First-principles data

MACE-MPA-0 (machine-learned potential) run on Fe2Co3 in I4/mmm, #139, neutral point defect Fe_Co (14-fold site), supercell size: 25 atoms, chemical potential limit: Fe-rich finished: formation energy = -0.16 eV
MACE-MPA-0 (machine-learned potential) run on GaAlO3 in R3c, #161, neutral point defect Ga_Al, 40-atom cell, μ_i = μ_i(pure element) finished: formation energy = 3.05 eV
MACE-MPA-0 (machine-learned potential) run on MgZnAl4O8 in F-43m, #216, neutral point defect V_Al, 28-atom cell, μ_i = μ_i(pure element) finished: formation energy = 11.95 eV
DFT (r2SCAN) run on Ge3Si3N8 in Pm, #6, neutral point defect V_N (site 4 of 8), 28-atom cell, μ_i = μ_i(pure element) (remark: doubtful: it includes the strain energy of another functional's geometry) finished: formation energy = 4.95 eV
SevenNet-0 (machine-learned potential) run on AgCuAl2O4 in P-6m2, #187, neutral point defect O_i, 32-atom cell, μ_i = μ_i(pure element) finished: formation energy = 0.68 eV
PET-MAD-S 1.6 (machine-learned potential) run on TiMoC in P3m1, #156, neutral point defect V_C, 27-atom cell, μ_i = μ_i(pure element) finished: formation energy = 2.36 eV
DFT-PBEsol run on TaVN2 in P-6m2, #187, neutral point defect v_Ta, 36-atom cell, μ_i = μ_i(pure element) finished: formation energy = 3.50 eV
DFT-PBE run on alpha-LiGaO2 in R-3m, #166, neutral point defect V_Li, 28-atom cell, μ_i = μ_i(pure element) (remark: doubtful: it includes the strain energy of another functional's geometry) finished: formation energy = 4.86 eV
DFT-PBEsol run on IrAgCuAl9 in P4mm, #99, neutral point defect Ir_Al (next to 4 Ag and 8 Al), 24-atom cell, μ_i = μ_i(pure element) finished: formation energy = -1.55 eV
DFT-PBEsol run on GeSb2Se2Te2, neutral point defect Te_Se (3-fold site) in a sheet, 28-atom cell, μ_i = μ_i(pure element) (remark: doubtful: it includes the strain energy of another functional's geometry) finished: formation energy = 0.10 eV
DFT-PBEsol run on Pb3ZrTi2O9 in P4mm, #99, neutral point defect V_O (site 2 of 6), 30-atom cell, μ_i = μ_i(pure element) finished: formation energy = 5.11 eV
DFT-PBEsol run on Rh2Bi in Fm-3m, neutral Rh interstitial, 24-atom cell, Rh-rich finished: formation energy = -0.07 eV
WC run on InGa2AlO6 in R3, #146, neutral point defect V_In, 40-atom cell, μ_i = μ_i(pure element) (remark: doubtful: it includes the strain energy of another functional's geometry) finished: formation energy = 7.98 eV
MACE-MPA-0 (machine-learned potential) run on Ti3Ta3C4N2 in P4mm, #99, neutral point defect V_N (next to 2 Ta and 4 Ti), 48-atom cell, μ_i = μ_i(pure element) finished: formation energy = 2.22 eV
DFT-PBEsol run on SiP, neutral point defect Si_P (site 3 of 3) in a sheet, supercell size: 36 atoms, chemical potential limit: P-rich finished: formation energy = 2.10 eV
DFT-PBE run on InAlSe3 in R3c, #161, neutral point defect V_Al, 30-atom cell, μ_i = μ_i(pure element) (remark: doubtful) finished: formation energy = 3.90 eV
DFT (LDA) run on ZrTiN2 in R-3m, #166, neutral point defect V_Zr, 28-atom cell, μ_i = μ_i(pure element) (remark: doubtful: it includes the strain energy of another functional's geometry) finished: formation energy = 3.70 eV
DFT-PBE run on Mg2Zn3O5 in R3m, #160, neutral point defect Mg_i, 30-atom cell, μ_i = μ_i(pure element) finished: formation energy = 0.74 eV
DFT-PBEsol run on HfTi2NbSi8 in Pm, #6, neutral point defect V_Ti (site 1 of 2), 24-atom cell, μ_i = μ_i(pure element) finished: formation energy = 2.55 eV
PET-OMAD-S (machine-learned potential) run on Ga3Al4P7 in R3m, neutral Ga-on-Al antisite (site 2 of 4), 42-atom cell, from the pure elements finished: formation energy = 0.34 eV
MS2 run on WGeSi in I4mm, #107, neutral point defect Ge_W, 27-atom cell, μ_i = μ_i(pure element) (remark: doubtful: it includes the strain energy of another functional's geometry) finished: formation energy = 4.02 eV
PET-MAD-S 1.6 (machine-learned potential) run on Pb4SnSe5 in C2/m, #12, neutral point defect V_Se (site 1 of 3), 30-atom cell, μ_i = μ_i(pure element) finished: formation energy = 2.50 eV
DFT-PBE run on Zr4Al2CN in P-3m1, #164, neutral point defect V_Al, 32-atom cell, μ_i = μ_i(pure element) (remark: doubtful: it includes the strain energy of another functional's geometry) finished: formation energy = 2.76 eV
PET-OMat-S (machine-learned potential) run on wurtzite AlN in P63mc, neutral Al vacancy, 36-atom cell, N-rich finished: formation energy = 6.55 eV
DFT (r2SCAN) run on La2BiO2 in I4/mmm, #139, neutral point defect V_Bi, 25-atom cell, μ_i = μ_i(pure element) finished: formation energy = 1.34 eV
vdW-DF-C09 run on Pt5InPb in P4/mmm, #123, neutral point defect In_Pt (12-fold site), 28-atom cell, μ_i = μ_i(pure element) (remark: doubtful: it includes the strain energy of another functional's geometry) finished: formation energy = -0.35 eV
PET-OMAD-S (machine-learned potential) run on HfZr2TiN4 in I4/mmm, #139, neutral point defect V_N (next to 2 Hf, 2 Ti and 2 Zr), 32-atom cell, μ_i = μ_i(pure element) finished: formation energy = 3.03 eV
MACE-MPA-0 (machine-learned potential) run on Hf2ZrSnO8 in Fmm2, #42, neutral point defect V_O (3-fold site), 24-atom cell, μ_i = μ_i(pure element) (remark: doubtful: a label or description may not fit the structure that was computed) finished: formation energy = 3.38 eV
DFT (r2SCAN) run on InScAlN3 in P3m1, #156, neutral point defect In_Sc, 24-atom cell, μ_i = μ_i(pure element) finished: formation energy = 4.77 eV
DFT-PBEsol run on HgZnSe2 in P3m1, #156, neutral point defect V_Zn (site 3 of 3), 36-atom cell, μ_i = μ_i(pure element) finished: formation energy = 2.81 eV
DFT-PBE run on Sc3Ga2AlN6 in Cm, #8, neutral point defect V_Sc (site 1 of 3), 36-atom cell, μ_i = μ_i(pure element) finished: formation energy = 9.09 eV
DFT (r2SCAN) run on Zr2CS MAX phase, neutral point defect V_Zr, 32-atom cell, μ_i = μ_i(pure element) finished: formation energy = 4.49 eV